| Crystal | Symmetry | Case | Method | Remark | Result |
|---|---|---|---|---|---|
| β-silicon nitride | - | carbon–carbon defect pair (CSi–CN) | HSE06 | - | (0/-) defect level above the top of the valence band 2.24 eV; (0/-) defect level below the bottom of the conduction band 3.54 eV; (-/3-) defect level above the top of the valence band 4.71 eV; (-/3-) defect level below the bottom of the conduction band 1.06 eV |
| Bi₂PdZrO₆ | C2 | manganese at the zirconium position (MnZr) | r²SCAN with HSE06 band edges | further charges may be stable; Its formation energy is below zero at every Fermi level, so either the crystal takes up this defect in bulk, or a competing phase that would limit it isn't listed | no. of unpaired e⁻ (charge 0) 3; no. of unpaired e⁻ (charge -1) 4; no. of unpaired e⁻ (charge -3) 4 |